At the HSE06 level, copper(I) tetracyanoborate (CuBC4N4) (P-43m) (remark: doubtful) shows a harmonic mean of the directional hole effective masses of 4.760 m₀.
According to r2SCAN, La4Ti3O12 (R-3) (+5.4% shear strain between [11-20] and [1-100]) has a harmonic mean of the directional hole effective masses of 1.285 m₀, an E_strain of 10.62 meV atom⁻¹ and a shear stress of 5.121 GPa.
At the GFN1-xTB (tight binding) level, WSSe (P-6m2) (remark: doubtful: it relaxed to a cell whose proportions differ from the given one's by over 8%) shows a harmonic mean of the directional hole effective masses of 1.159 m₀.
According to r²SCAN+D3(BJ), C6H4N2O4 (P21/c) (under an applied pressure of 1.5 GPa) (remark: doubtful) has a harmonic mean of the directional hole effective masses of 3.332 m₀.
At the r2SCAN level, ZrGeSiN4 (Imma) (biaxial ε_∥ = +1%, (001) plane) shows a harmonic mean of the directional hole effective masses of 0.741 m₀, an E_strain of 2.660 meV atom⁻¹ and an average in-plane stress (σ_xx + σ_yy)/2 (tensile > 0) of 4.087 GPa.
At the MS-PBEl level, C24H16F4I2N2 (P-1) (+2.4% uniaxial deformation along [010]) (remark: doubtful) shows a harmonic mean of the directional hole effective masses of 3.091 m₀.
At the GAM level, CuVF6 (R-3) (remark: doubtful) shows a harmonic mean of the directional hole effective masses of 1.671 m₀.
According to r²SCAN-L, Ga2F3 (C2/m) (remark: doubtful) has a harmonic mean of the directional hole effective masses of 1.788 m₀.
According to WC, CuBSeS (P-4) has a harmonic mean of the directional hole effective masses of 0.540 m₀.
At the LDA level, TiRuAl2 (F-43m) (biaxial ε_∥ = +0.75%, (111) plane) shows a harmonic mean of the directional hole effective masses of 0.604 m₀.
At the PBEsol level, CsKLiSb (P21/m) (on the lattice of CsRbLiSb) (remark: doubtful) shows a harmonic mean of the directional hole effective masses of 2.141 m₀.
According to r2SCAN, LaScAg2Cd2P4 (P3m1) has a harmonic mean of the directional hole effective masses of 0.227 m₀.